We ran GGA-PBEsol on Zn solute substituting for Rh at the edge dislocation with Burgers vector 1/2⟨110⟩ in Rh (Fm-3m, no. 225) (Burgers vector 1/2⟨110⟩, line along ⟨112⟩, glide plane (111), one defect per 9.3 Å of line) and found that its shortest interatomic distance to Zn at the core is 2.51 angstrom, its Löwdin Q(Zn), core site is 1.01 e, its distance of the lowest-energy site from the dislocation core centre is 2.5 angstrom and its excess Voronoi cell volume at its preferred segregation site in the solute-free core is -2.0 %.
When an extra Zn atom in borosilicate glass with four B to 15 Si (charge +1, mean over cells' lowest sites) is calculated with r2SCAN meta-GGA (remark: this method missed its lab check; the glass is a bond-switching model), the shortest Zn–X distance (X = any atom) is 2.19 angstrom.